## ordered In₀.₂₅Ga₀.₇₅P₀.₇₅Sb₀.₂₅(11-20) surface (P3m1), 6.0 Å film
HSE results
conduction band minimum below the vacuum level: 4.26 eV

## InAlPSb (P3m1), (11-20) surface, 6.3 Å film
HSE results
calculated direct band gap: 1.208 eV

## IrAsTe (Pca21)
GGA-PBEsol results
formation energy per atom: -0.45 eV per atom

## Nb2AuC (R3m), (11-20) surface, 6.2 Å film
r²SCAN results
surface formation energy: 2.20 J/m²

## Bi₆Sb₃AsSe₄ (P1)
GGA-PBEsol results
formation energy per atom: -0.09 eV per atom

## IrZn₁₅ (P-6m2), substitutional cadmium on the zinc site (Cd_Zn) (site 1 of 5), 1 in 45
GGA-PBEsol results
ΔE_sub: 0.49 eV

## Cs₂SnCl₂I₂ (I4/mmm)
DFT-LDA results
atomic volume: 38.7 A^3/atom

## TiTa₅Al₂C₄ (P-3m1), substitutional vanadium on the tantalum site (site 2 of 3), 1 in 20
r2SCAN+SOC results
density of states N(E) averaged over approximately E_F ± 0.4 eV: 0.253 states/eV per atom

## Ca4La (R-3m), (11-20) surface, 7.6 Å film
r²SCAN results
density of states N(E) averaged over approximately E_F ± 0.2 eV: 1.228 states/eV per atom

## PbSnS₂ (P2₁/c), substitutional indium on the lead site (In_Pb), 1 in 8
HSE results
calculated maximum bandgap in the neighbourhood of the Fermi energy: 0.845 eV
calculated gap between the highest occupied and lowest unoccupied levels: 0.000 eV
measured: undoped PbSnS2 (Pnma): optical gap = 1.05 eV

## Ta3NbW2Ru2 (Pmm2)
GGA-PBEsol results
remark: doubtful: the average over energy may be far from the value at the Fermi level itself, and can even change the other way
density of states N(E) averaged over approximately E_F ± 0.4 eV: 0.563 states/eV per atom

## Ba₂Pd₃AgIn₄ (C222), neutral vacancy on the barium sublattice (V_Ba), 30-atom cell
v2-sregTM results
density of states N(E) averaged over approximately E_F ± 0.4 eV: 0.566 states/eV per atom